{"formula": "isolated gold atom adsorbed on pristine monoclinic ZrO2(-111)", "xc": "HSE06//r²SCAN+rVV10", "remark": "the same calculation in r2SCAN+rVV10 missed its lab check on barriers", "lowest hopping diffusion barrier [eV]": 0.265, "second-lowest directional hopping barrier for surface diffusion [eV]": 0.323}
{"formula": "(0001)-oriented β-Si3N4 covered by NH2 and NH species at respective areal densities of 6.0 and 6.0 per nm²", "case": "etch step (*N)Si(OH)3 + H2O(g) + H2O(g) → *NH + H2O(g) + Si(OH)4(g) (H2O breaking the last Si-N back bond, with a second H2O as the proton's relay; once the site has reacted with 2 H2O), 1.50 nm² supercell", "xc": "transition-state theory on r²SCAN+rVV10", "remark": "this method missed its lab check on barriers", "log10 of the rate constant in s⁻¹ for passage from the adsorbed state through the TS at 25 °C": -18.0, "log10 of the rate constant in s⁻¹ for passage from the adsorbed state through the TS at 250 °C": -4.8, "log10 of the rate constant in s⁻¹ for passage from the adsorbed state through the TS at 600 °C": 2.3}
{"formula": "GaN(0001) with 0.75 ML OH and 0.25 ML H2O together capping every top Ga atom", "case": "surface O atom (bonded to 2 H and Ga; donating 2 H bonds to O; level with the adsorbate-free surface's top heavy atom; one of 2 alike) beside reacted MoF6 (turned into F6MoO (with O from the slab, on Ga)), surface coverage 0.95 nm⁻²", "xc": "PBEsol ΔSCF on r²SCAN+rVV10 geometries", "remark": "its lab check passed, but had no case like this; the slab has an unscreened polarization field; the surface is metastable, as it has a lower form; the slab's own field lowers the top's lines by roughly 0.2 eV against the substrate's; other products may be lower", "O 1s BE (vs. E_vac of the adsorbate-free surface, one-point calibration to experiment) [eV]": 537.69}
{"formula": "vitreous SnO2", "case": "reaction Sn-O + H2O → Sn-OH + H-O of one molecule with one Sn-O bond, bond selected as typical, Sn–O distance 2.04 Å, first shell of 7 O for the attacked Sn and 3 Sn for the leaving O, Sn–O–Sn angles involving the bond 109°, 133°", "xc": "PBE0-D3(BJ) on r²SCAN+rVV10 geometries", "remark": "the same calculation in r2SCAN+rVV10 missed its lab check on reaction energies; a learned potential made the glass; other bonds change too; the search is unsure in glasses with a metal", "product-state energy with the free molecule plus empty glass as the zero of energy (negative = more stable) [eV]": 0.97}
{"formula": "In2O3 (Ia-3) with Pb on 1.56% of the In sites (4.8×10²⁰ cm⁻³)", "case": "periodic array of neutral dopants, site beside 6 O, at the undoped r2SCAN lattice, a competing form, moved to the site beside 6 O, site symmetry -3", "xc": "DFT-r2SCAN", "remark": "not checked against measurements", "energy relative to the favored configuration with site symmetry 2 [eV]": 0.05, "mean NN distance dNN of Pb [Å]": 2.212, "off-centre displacement of lead [Å]": 0.00}
{"formula": "hydroxylated m-HfO2(-111) slab with 2.3 singly coordinated and 2.3 bridge-bonded OH groups per nm² of surface", "case": "surface Hf atom (bonded to 6 O, and to N of the adsorbate; 1.5 Å below the adsorbate-free surface's top heavy atom) beside the adsorbed product of the step O-H* + Ta(NMe2)5 → O-Ta(NMe2)4* + HNMe2, surface coverage 0.76 nm⁻²", "xc": "HSE06 ΔSCF on r²SCAN+rVV10 geometries", "remark": "its lab check passed, but had no case like this; the product may have lower forms; less sure for a transition metal in a compound", "Hf 4f7/2 relative binding energy (substrate line set to zero) [eV]": 0.03}
{"formula": "clean NiAl(110) slab", "case": "surface Al atom (bonded to 6 Ni and 2 Al, and to O of the adsorbate; 0.2 Å above the adsorbate-free surface's top heavy atom) beside intact adsorbed WOCl4, surface coverage 1.08 nm⁻²", "xc": "r²SCAN ΔSCF on r²SCAN+rVV10 geometries", "remark": "its lab check passed, but had no case like this; partly dissociated, with a bond stretched by over 18%; its calibration, in a metal, may not carry over", "Al 2p3/2 BE (vs. EF, one-point calibration to experiment) [eV]": 72.90}
{"formula": "dissociation of adsorbed SiI3OCH3 into adsorbed CH3O and SiI3 on Si-terminated ZrSi2(021) (lattice parameters c < a < b)", "xc": "harmonic transition-state theory on optB88-vdW//rev-vdW-DF2", "remark": "the same calculation in rev-vdW-DF2 missed its lab check on barriers; the path may rise further; only an estimate, as no saddle converged; further bonds break past the saddle", "log10 of the rate constant of the forward reaction in s⁻¹ at 200 °C": 10.3, "log10 of the rate constant of the forward reaction in s⁻¹ at 300 °C": 10.6, "log10 of the rate constant of the forward reaction in s⁻¹ at 400 °C": 10.9, "log10(k_rev/s⁻¹) at 300 °C, per site at unit coverages": -1.4, "log10 of the reaction probability per gas-surface collision at 300 °C": -0.1}
{"formula": "α-AlF3(01-12) at its sixfold site", "case": "ligand transfer F* + Al(C2H5)3 → C2H5* + AlF(C2H5)2, which hands C2H5 to a top Al atom (originally bonded to 6 F), 1.92 nm² cell", "xc": "r²SCAN+rVV10", "Bader charge on the reacting F atom in the transition state [e]": -0.91, "Bader charge on the reacting C atom in the transition state [e]": -0.84}
{"formula": "interstitial O near the interface of amorphous Al2O3 on amorphous SiO2", "case": "5.5 Å into the amorphous SiO2 from interface 1, bonded to 2 Si at charge +1, bonded to 2 Si at charge -2, Fermi level at the VBM of amorphous Al2O3, against O2 molecules", "xc": "HISS", "remark": "one site in one model; includes a wider rearrangement of the stack; the defect moves or rebonds away from this site; not converged with the cell's size; its depth differs with its charge; not checked against measurements", "ΔEf, charge state -2 [eV]": 5.39}
{"formula": "1,3-cyclohexadiene on the Pt(111) surface", "case": "chd: 1,3-cyclohexadiene", "xc": "r²SCAN+rVV10//rev-vdW-DF2", "remark": "the same calculation in rev-vdW-DF2 missed its lab check on binding energies", "adsorption free energy in the harmonic approximation at 200 °C and 10 Pa [eV]": -1.49, "adsorption free energy in the harmonic approximation at 300 °C and 10 Pa [eV]": -1.19, "adsorption free energy in the harmonic approximation at 400 °C and 10 Pa [eV]": -0.90}
{"formula": "a 6-atom Mg cluster on Ru(0001), with a quarter layer of O in hcp hollows (2×2)", "case": "lowest flat-lying form", "xc": "r²SCAN+rVV10", "remark": "the slab's magnetism may be an artefact", "shortest intracluster Mg–Mg distance [Å]": 2.95, "d_min to surface O [Å]": 1.96, "overall charge state of the cluster from Bader charge analysis [e]": 7.11, "Σm_Hirshfeld over the cluster atoms (spin only) [Bohr magnetons]": 0.0, "E_adh (vs. isolated cluster at its as-adsorbed geometry, positive if bound) [eV]": 12.98}
{"formula": "otherwise clean Si(001)-2×1", "case": "reaction CH3* → CH2* + H* (decomposition of an adsorbed fragment; the group's H moves to a surface Si atom that is bonded to its site, and its C atom bonds to a surface Si atom that is bonded to its site) at neighbouring atoms of two dimers in one row (Si-CH3 and Si-H), 2.36 nm² cell", "xc": "r²SCAN+rVV10", "remark": "a state with two lone dangling bonds may have a lower, spin-polarized form", "outward dipole moment change of the cell, from the pre-step surface to the adsorbed products [e Å]": 0.00}
{"formula": "HCHO* → HCO* + H* on Mo(110) precovered with 1.7 C6H6/nm²", "case": "1.75 nm² surface supercell", "xc": "harmonic transition-state theory on rev-vdW-DF2", "remark": "this method missed its lab check on clean surfaces' barriers", "log10 of the rate constant of the forward reaction in s⁻¹ at 200 °C": 10.1, "log10 of the rate constant of the forward reaction in s⁻¹ at 300 °C": 10.7, "log10 of the rate constant of the forward reaction in s⁻¹ at 400 °C": 11.1, "log10(k_rev/s⁻¹) at 300 °C, per site at unit coverages": 5.4}
{"formula": "Pd monomer on Nb(110)", "xc": "transition-state theory on r²SCAN+rVV10", "remark": "this method missed its lab check on barriers", "hop frequency per pathway in the easiest direction at 25 °C [s⁻¹]": 47000, "hop frequency per pathway in the easiest direction at 100 °C [s⁻¹]": 1.5e+06, "hop frequency per pathway in the easiest direction at 250 °C [s⁻¹]": 7.8e+07, "hop frequency per pathway in the easiest direction at 400 °C [s⁻¹]": 7e+08}
{"formula": "decomposition Mo(PF3)5* → Mo(PF3)4* + PF3* on MoSi2(110) (tetragonal, Mo/Si-terminated)", "xc": "RPBE//rev-vdW-DF2", "remark": "this method puts whole depositions too far uphill", "reaction energy E_rxn, non-interacting separate adsorbates [eV]": -1.95}